Crystal; Space group; Theory; Result
La2Rh3In; #166; DFT (r2SCAN); "main component Vzz of the EFG tensor at In -14.0 ×10²¹ V/m²; EFG asymmetry parameter η at the In site 0.00; abs(CQ) for In 262 MHz; highest In NQR frequency 43.7 MHz"
LaMg11Zn; C2/m; DFT (r2SCAN); "main component Vzz of the EFG tensor at La 2.36 ×10²¹ V/m²; EFG asymmetry parameter η at the La site 0.04; abs(CQ) for La 11.8 MHz; highest La NQR frequency 2.52 MHz; main component Vzz of the EFG tensor at Zn 1.42 ×10²¹ V/m²; EFG asymmetry parameter η at the Zn site 0.92"
Rb2CeSc2Se6; #12; r²SCAN+rVV10; "main component Vzz of the EFG tensor at Rb -5.47 ×10²¹ V/m²; EFG asymmetry parameter η at the Rb site 0.08; abs(CQ) for Rb 17.7 MHz; highest Rb NQR frequency 8.84 MHz; main component Vzz of the EFG tensor at Ce 5.45 ×10²¹ V/m²; EFG asymmetry parameter η at the Ce site 0.01"
Sr3La2Co4FeO15; #1; r²SCAN+U; "main component Vzz of the EFG tensor at Fe 0.49 ×10²¹ V/m²; EFG asymmetry parameter η at the Fe site 0.45"